First-principles data

## a-In–Ga–Zn–O with cation ratio In:Ga:Zn = 5:1:6, O atom (bonded to 1 In and 3 Zn at 1.93 to 2.15 Å), defect-free quenched configuration #6
LAK on r2SCAN geometries results
remark: such values missed their lab check; a learned potential made the glass
quadrupole coupling C_Q of ¹⁷O: -1.64 MHz

## a-In–Ga–Zn–O with cation ratio In:Ga:Zn = 10:1:1, O atom (bonded to 4 In at 2.11 to 2.39 Å), defect-free quenched configuration #5
r2SCAN with semicore states results
remark: such values missed their lab check; a learned potential made the glass
quadrupole coupling C_Q of ¹⁷O: 4.13 MHz

## amorphous ternary oxide containing gallium and zinc in a mole ratio of 2 to 1, O atom (neighbours Ga at 1.92 Å (which has 5 O), Ga at 1.94 Å (3 O), Zn at 2.02 Å (4 O), Zn at 2.05 Å (4 O); 2.94 Å from the defect) at an O vacancy holding one H (charge +1; as H on metal; the missing O was bonded to 2 Ga and 2 Zn; nearest metals Ga at 2.2 Å, Zn at 2.4 Å, Ga at 2.4 Å, Zn at 2.6 Å and Ga at 3.5 Å)
LAK on r2SCAN geometries results
remark: such values missed their lab check; a learned potential made the glass
quadrupole coupling C_Q of ¹⁷O: -2.80 MHz
field-gradient asymmetry η: 0.40

## a-In–Ga–Zn–O with cation ratio In:Ga:Zn = 3:1:1, O atom (bonded to 3 In and 1 Zn; 3.55 Å from the defect) at an O vacancy (charge +2; the missing O was bonded to 4 In; nearest metals In at 2.2 Å, In at 2.4 Å, In at 2.5 Å, In at 2.8 Å and Zn at 3.3 Å)
r2SCAN results
remark: such values missed their lab check; a learned potential made the glass; includes a lasting rearrangement of the glass
quadrupole coupling C_Q of ¹⁷O: 3.14 MHz
field-gradient asymmetry η: 0.74

## a-In–Ga–Zn–O with cation ratio In:Ga:Zn = 1:1:2, O atom (bonded to 2 In and 1 Ga at 1.88 to 2.10 Å), defect-free quenched configuration #8
r2SCAN with semicore states results
remark: such values missed their lab check; a learned potential made the glass
quadrupole coupling C_Q of ¹⁷O: 3.90 MHz

## amorphous ternary oxide containing indium and gallium in a mole ratio of 1 to 5, O atom (bonded to 1 In and 2 Ga; 2.86 Å from the defect) at an O vacancy holding two H (charge 0; as two H on metals; the missing O was bonded to 1 In and 2 Ga; nearest metals Ga at 1.6 Å, Ga at 2.1 Å, In at 2.4 Å, Ga at 3.2 Å and Ga at 3.6 Å)
HSE06 on r2SCAN geometries results
remark: such values missed their lab check; a learned potential made the glass
quadrupole coupling C_Q of ¹⁷O: 5.46 MHz

## amorphous ternary oxide containing indium and zinc in a mole ratio of 5 to 1, O atom (bonded to 4 In at 2.16 to 2.43 Å), defect-free quenched configuration #4
LAK on r2SCAN geometries results
remark: such values missed their lab check; a learned potential made the glass
quadrupole coupling C_Q of ¹⁷O: 2.03 MHz

## amorphous ternary oxide containing indium and gallium in a mole ratio of 2 to 1, O atom (bonded to 2 In and 2 Ga; 2.54 Å from the defect) at interstitial H (charge +1; as a hydroxyl; nearest metals In at 2.5 Å, In at 2.7 Å, Ga at 2.7 Å, In at 2.7 Å and In at 2.9 Å)
HSE06 on r2SCAN geometries results
remark: such values missed their lab check; a learned potential made the glass
quadrupole coupling C_Q of ¹⁷O: -2.36 MHz

## amorphous ternary oxide containing indium and zinc in a mole ratio of 1 to 3, O atom (bonded to 4 Zn; 3.74 Å from the defect) at an O vacancy holding one H (charge +1; as H on metal; the missing O was bonded to 1 In and 3 Zn; nearest metals In at 1.8 Å, Zn at 2.1 Å, Zn at 2.2 Å, Zn at 2.2 Å and In at 3.3 Å)
HSE06 on r2SCAN geometries results
remark: such values missed their lab check; a learned potential made the glass; the sign means little, as η is near 1
quadrupole coupling C_Q of ¹⁷O: 1.18 MHz

## amorphous In-Ga oxide (In:Ga = 1:1), O atom (bonded to 2 In and 1 Ga; 2.41 Å from the defect) at interstitial H (charge -1; as H on metal; nearest metals Ga at 1.6 Å, In at 2.0 Å, Ga at 2.7 Å, In at 2.7 Å and Ga at 3.3 Å)
HSE06 on r2SCAN geometries results
remark: such values missed their lab check; a learned potential made the glass; usually not the lowest form at this charge
quadrupole coupling C_Q of ¹⁷O: 3.91 MHz

## amorphous ternary oxide containing indium and zinc in a mole ratio of 1 to 2, O atom (bonded to 1 In and 2 Zn; 3.70 Å from the defect) at an O vacancy holding one H (charge -1; as H on metal; the missing O was bonded to 2 In and 2 Zn; nearest metals Zn at 1.9 Å, In at 1.9 Å, Zn at 2.4 Å, In at 2.6 Å and Zn at 3.0 Å)
HSE06 on r2SCAN geometries results
remark: such values missed their lab check; a learned potential made the glass; it may ionize in a larger cell; metals trap two of the electrons, and in HSE06 such forms are almost never as stable as charge +1
quadrupole coupling C_Q of ¹⁷O: -2.47 MHz

## amorphous ternary oxide containing gallium and zinc in a mole ratio of 5 to 1, O atom (bonded to 3 Ga at 1.82 to 1.93 Å) (the lower in coupling of 2 such), defect-free quenched configuration #3
r2SCAN with semicore states results
remark: such values missed their lab check; a learned potential made the glass; the sign means little, as η is near 1
quadrupole coupling C_Q of ¹⁷O: 4.49 MHz

## a-In–Ga–Zn–O with cation ratio In:Ga:Zn = 3:2:1, O atom (bonded to 1 In, 1 Ga and 2 Zn; 2.83 Å from the defect) at an O vacancy (charge 0; the missing O was bonded to 1 In, 1 Ga and 2 Zn; nearest metals In at 1.7 Å, Zn at 1.9 Å, Zn at 2.2 Å, Ga at 2.6 Å and In at 3.6 Å)
HSE06 on r2SCAN geometries results
remark: such values missed their lab check; a learned potential made the glass; includes a lasting rearrangement of the glass
quadrupole coupling C_Q of ¹⁷O: -4.44 MHz

## a-In–Ga–Zn–O with cation ratio In:Ga:Zn = 1:3:2, O atom (bonded to 1 In, 2 Ga and 1 Zn; 3.58 Å from the defect) at interstitial H (charge +1; as a hydroxyl; nearest metals Zn at 2.3 Å, Ga at 2.3 Å, Zn at 2.8 Å, Ga at 2.9 Å and Ga at 3.0 Å)
LAK on r2SCAN geometries results
remark: such values missed their lab check; a learned potential made the glass; includes a lasting rearrangement of the glass
quadrupole coupling C_Q of ¹⁷O: -1.38 MHz

## a-In–Ga–Zn–O with cation ratio In:Ga:Zn = 1:4:1, O atom (bonded to 3 Ga; 3.48 Å from the defect) at interstitial H (charge -1; as H on metal; nearest metals Ga at 1.6 Å, Zn at 1.8 Å, Ga at 2.8 Å, Ga at 2.9 Å and Ga at 3.0 Å)
LAK on r2SCAN geometries results
remark: such values missed their lab check; a learned potential made the glass; usually not the lowest form at this charge
quadrupole coupling C_Q of ¹⁷O: 5.87 MHz

## a-In–Ga–Zn–O with cation ratio In:Ga:Zn = 4:1:1, O atom (bonded to 3 In and 1 Zn at 2.04 to 2.38 Å), defect-free quenched configuration #6
LAK on r2SCAN geometries results
remark: such values missed their lab check; a learned potential made the glass
quadrupole coupling C_Q of ¹⁷O: -1.41 MHz